Calculated properties

[r2SCAN] Cu3Al3SiSe8 (#81): highest principal lattice thermal conductivity (LTC) at 300 K from an r2SCAN phonon BTE calculation = 5.34 W/mK
[r2SCAN] Sr2Ca2Sb2O (#139): highest principal lattice thermal conductivity (LTC) at 300 K from an r2SCAN phonon BTE calculation = 4.85 W/mK
[r2SCAN] Li2MgCdP2 (I-42d), temperature: 300: highest principal lattice thermal conductivity (LTC) at 300 K from an r2SCAN phonon BTE calculation = 2.94 W/mK, average lattice thermal conductivity κL at 300 K without isotope scattering (Boltzmann transport equation, r2SCAN) = 2.97 W/mK, τ_4ph⁻¹/τ_tot⁻¹ for heat-carrying modes (r2SCAN-BTE, T = 300 K) = 4.6 %, phonon mean free path at which the normalized cumulative κL reaches 0.5 (BTE with r2SCAN, T = 300 K) = 85.5 nm, κph,a (300 K, r2SCAN BTE) = 2.94 W/mK, r2SCAN lattice thermal conductivity κL in the b direction at 300 K from the phonon Boltzmann equation = 2.94 W/mK
[r2SCAN] scheelite-type zirconium(IV) silicate: highest principal lattice thermal conductivity (LTC) at 300 K from an r2SCAN phonon BTE calculation = 18.24 W/mK, relative increase in r²SCAN κ_lat at T = 300 K on removing phonon-isotope scattering = 1.9 %
[r2SCAN] calcium-ferrite-type CaGa2O4: highest principal lattice thermal conductivity (LTC) at 300 K from an r2SCAN phonon BTE calculation = 10.68 W/mK
[r2SCAN] SrMg3GeN4 (#88): highest principal lattice thermal conductivity (LTC) at 300 K from an r2SCAN phonon BTE calculation = 3.78 W/mK
[r2SCAN] MgBe2Te3 (#9): highest principal lattice thermal conductivity (LTC) at 300 K from an r2SCAN phonon BTE calculation = 15.81 W/mK
[r2SCAN] Ag2InAlSe4 (#82): highest principal lattice thermal conductivity (LTC) at 300 K from an r2SCAN phonon BTE calculation = 0.69 W/mK